Calculated properties

According to r2SCAN+D3(BJ), Mo2WS5Se [P3m1, no. 156] has a minimum optical phonon frequency ω_min at the Γ point (imaginary modes negative) of 23.23 cm^-1. At the PET-OMat-S (machine-learned potential) level, Pt3ZrSi2 [P6/mmm, no. 191] shows a minimum optical phonon frequency ω_min at the Γ point (imaginary modes negative) of -50.30 cm^-1. According to PET-MAD-S 1.6 (machine-learned potential), MoWNb2 [P4mm, no. 99] has a minimum optical phonon frequency ω_min at the Γ point (imaginary modes negative) of 113.7 cm^-1. According to PBEsol, Al2Ru3Si [Cmmm, no. 65] has a minimum optical phonon frequency ω_min at the Γ point (imaginary modes negative) of 140.7 cm^-1.